Calculated properties

compound & symmetry & system & theory & ionization energy [eV] \\
\hline
BiScO4 & P2/c & (101) surface & PBEsol & 5.77 \\